Simulation summary

Er$_{5}$Au$_{2}$Sb (#140) was studied in DFT-r2SCAN, where its E$_{form}$ equals -0.89 eV/atom.
Within DFT-HSE06, C34H42Cl2N2 (P-1) is found to have a computed minimum direct band gap of 4.70 eV and a computed E$_{gap}$ with SO coupling of 4.70 eV.
Pt$_{7}$Ge$_{2}$B$_{2}$ (#65) was studied in DFT-r2SCAN, where its bare Drude plasma energy equals 4.92 eV, its lowest bare plasma energy over all polarisations equals 4.48 eV, its first (lowest) plasmon energy equals 16.82 eV, its plasmonic figure of merit −ε′/ε″ at 633 nm equals 0.02, its solar-weighted absorptance of an optically thick sample equals 39 % and its VLT (10 nm film) equals 19 %.
Within DFT-r2SCAN, the 99Ru Mössbauer spectrum of Ca2Ru2As2N (C2/m) is found to have a Ru IS vs. Ru metal of -0.32 mm/s, a quadrupole coupling eQV_zz at the Ru site of 0.22 mm/s, a zz component of the Ru electric-field-gradient tensor in its principal axis system of 2.85 ×10²¹ V/m² and an electric field gradient asymmetry η at the ruthenium nucleus of 0.47.